* M-phase (P21/c) ZrO₂ (1̄01) film with 8 layers of metal ions and vacuum on both sides, double-sided NH₃ adsorption, 1 per side per 35 Å² cell: one-shot HSE06 on r2SCAN+rVV10 orbitals and geometries (remark: not checked against measurements; sensitive to the arrangement of H; the k-mesh can miss a band edge) VBM depth below the mean vacuum level of the two faces 6.32 eV, mean of the top- and bottom-surface EAs 1.08 eV, calculated energy band gap (counting any surface states) 5.2 eV
* unsupported (010) nanosheet comprising 4 cationic layers of orthorhombic Pca21-Hf₀.₅Zr₀.₅O₂, polar axis c, Hf and Zr in alternate planes, in-plane lattice relaxed, with areas as cut, bare: one-shot HSE06 on r2SCAN+rVV10 orbitals and geometries (remark: not checked against measurements; the k-mesh can miss a band edge) VBM depth below the mean vacuum level of the two faces 8.23 eV, mean of the top- and bottom-surface EAs 2.95 eV, calculated energy band gap (counting any surface states) 5.3 eV
* a free-standing (010) film of 8 cation layers cut from polar orthorhombic (Pca21) HfO2, polar axis c, with 2 × (O replaced by 2 F) on each face per 26 Å² cell: one-shot HSE06 on r2SCAN+rVV10 orbitals and geometries (remark: not checked against measurements; the k-mesh can miss a band edge) VBM depth below the mean vacuum level of the two faces 8.36 eV, mean of the top- and bottom-surface EAs 2.33 eV, calculated energy band gap (counting any surface states) 6.0 eV